| compound | symmetry | case | functional | result |
|---|---|---|---|---|
| (001)-oriented Na$_2$SnO$_3$ surface | C2/c | terminated by half a layer of Na, with 3 O beneath, from the bulk band edges | DFT (r2SCAN) | valence band maximum below the vacuum level 2.88 eV |
| (001)-oriented LaPd$_2$Si$_2$ surface | I4/mmm | Si-terminated, with 2 Pd beneath | DFT (r2SCAN) | work function 4.72 eV |